Computed values

TaWSi4 in C2/m, (100) slab, 16.0-Å-thick slab by GGA-PBE => work function φ 4.26 eV
LiRuGa2 in Fm-3m, (110) slab, 4.3-Å-thick slab by GGA-PBE => work function φ 3.81 eV
vulcanite (CuTe), nanosheet, 4 monolayers by PBE+D3(BJ) => work function φ 4.42 eV
GeS, As substituting for S in a sheet, 1 in 16 by GGA-PBEsol => work function φ 4.75 eV
HfNb3S8, sheet by GGA-PBE => work function φ 6.04 eV
WGeSi in I4mm, (100) slab, 8.2-Å-thick slab by revPBE => work function φ 4.72 eV
Fe2Co3 in I4/mmm, (001) slab, 7.1-Å-thick slab by PW91 => work function φ 3.68 eV
GeSb2Te4 in R-3m, (10-11) slab, 3.7-Å-thick slab by PW91 => work function φ 4.84 eV
TiGePTe2 in R3m, nanosheet, 3 monolayers by PBE+D3(BJ) (remark: doubtful) => work function φ 4.85 eV
Hf2TaNbC4 in P4/mmm, (110) surface, 4.6 Å film by GGA-PBE => work function φ 3.25 eV
BaLu2Zr in P-6m2, (11-20) slab, 5.2-Å-thick slab by GGA-PBE => work function φ 1.57 eV
TaNb2N3 in Amm2, (010) slab, 5.9-Å-thick slab by GGA-PBEsol => work function φ 4.18 eV
WMoSi4 in Cmme, (110) slab, 5.9-Å-thick slab by rev-vdW-DF2 => work function φ 5.02 eV
hcp La in P63/mmc, (10-10) surface, 12.7 Å film by LDA => work function φ 3.22 eV [measured: La (α, hexagonal, P63/mmc): work function = 3.5 eV]
body-centered cubic Ta, (111) slab, 4.8-Å-thick slab by GGA-PBE => work function φ 3.69 eV [measured: work function = 4 eV (single crystal, (111) face, linear temperature fit extrapolated to 0 K, thermionic emission)]
RuSeTe in Pmn2_1, (100) slab, 5.9-Å-thick slab by LDA => work function φ 5.09 eV
delafossite EuCuO2, (11-20) slab, 3.7-Å-thick slab by GGA-PBE => work function φ 4.26 eV
AuAgAl in R3m, (11-20) slab, 4.4-Å-thick slab by GGA-PBE => work function φ 4.60 eV
NbMn in Cmmm, (010) slab, 13.4-Å-thick slab by GGA-PBEsol => work function φ 4.50 eV
EuMnCoAs2 in I-4m2, (100) surface, 3.9 Å film by GGA-PBEsol (remark: doubtful) => work function φ 4.50 eV
MnFePtCo in P4mm, (110) surface, 6.0 Å film by GGA-PBEsol => work function φ 4.93 eV
CrFeAs2 in Pmc2_1, (010) slab, 18.1-Å-thick slab by GGA-PBEsol => work function φ 3.87 eV
WVO4 in Cmmm, (010) slab, 10.1-Å-thick slab by GGA-PBE => work function φ 5.32 eV
Ti2WSi6, (100) film, about 8 Å thick ({001} on the underlying tetragonal axes), with Al for the outermost Si by GGA-PBE => work function φ 3.35 eV